{"compound": "La2AgAl5", "space_group": "Cmcm, No. 63", "method": "r2SCAN", "V/N [A^3/atom]": 22}
{"compound": "Cd4BeS5", "space_group": "I-4, No. 82", "method": "r2SCAN", "effective mass of electrons [m_e]": 0.21}
{"compound": "ZnInF5", "space_group": "C2/c, No. 15", "method": "r2SCAN", "V/N [A^3/atom]": 14}
{"compound": "HgCdS2", "space_group": "P21/m", "method": "r2SCAN + SOC", "energy separation of the spin-split valence bands [meV]": 0.00, "spin-splitting coefficient αVB [eV Å]": 0.00, "spin-splitting energy ΔE (CB) [meV]": 0.00, "spin-splitting parameter α of the conduction band [eV Å]": 0.00}
{"compound": "Rb2Te2O7", "space_group": "Pbam, No. 55", "method": "HSE06", "calculated Eg^dir [eV]": 3.19, "calculated band gap in the presence of spin-orbit coupling [eV]": 2.62, "calculated Eg^dir (with SOC) [eV]": 3.20}
{"compound": "Cu3VTe3Se", "space_group": "R3m, No. 160", "method": "r2SCAN", "shear modulus of elasticity [GPa]": 21.7, "elastic modulus (E) [GPa]": 54.1, "Poisson coefficient": 0.25, "crystal density [g cm⁻³]": 5.90, "bulk modulus of elasticity [GPa]": 35.4, "A^U": 0.04}
{"compound": "Ta4W3Ir", "space_group": "Pmmm, No. 47", "method": "r2SCAN", "shear modulus of elasticity [GPa]": 109, "elastic modulus (E) [GPa]": 289, "Poisson coefficient": 0.32, "crystal density [g cm⁻³]": 18.3, "bulk modulus of elasticity [GPa]": 268, "A^U": 0.08}
{"compound": "CsNpF5", "space_group": "C2/c", "method": "r2SCAN", "energy above hull (E_hull) [meV/atom]": 66, "cohesive energy (E_coh) [eV per atom]": 5.06, "crystal density [g cm⁻³]": 4.04, "spin-orbit-corrected formation energy per atom [eV per atom]": -3.708}
{"compound": "HfP2O7", "space_group": "Pa-3", "method": "HSE06", "calculated Eg^dir [eV]": 7.32, "calculated band gap in the presence of spin-orbit coupling [eV]": 7.20, "calculated Eg^dir (with SOC) [eV]": 7.27}
{"compound": "HfZrAsP", "space_group": "P63mc", "method": "r2SCAN", "imaginary part of the dielectric constant due to interband transitions at 3 eV": 11, "imaginary part of the dielectric constant due to interband transitions at 5 eV": 9.6}
{"compound": "Hf5Ir6Zn", "space_group": "Immm, No. 71", "method": "r2SCAN", "average atomic basin volume of hafnium from Bader analysis [Å^3]": 12.0, "average atomic basin volume of iridium from Bader analysis [Å^3]": 21.5, "average atomic basin volume of zinc from Bader analysis [Å^3]": 12.1}
{"compound": "Ag4GeO4", "space_group": "P-1, No. 2", "method": "r2SCAN", "effective mass of electrons [m_e]": 0.45}